DFT results

## CuIrRbCs3C4 in P3m1
DFT (PBE) results
remark: doubtful: it includes the strain energy of another functional's geometry
mixing enthalpy with respect to P-3m1 Rb4IrCuC4 and P-3m1 Cs4IrCuC4: 2.573 meV/atom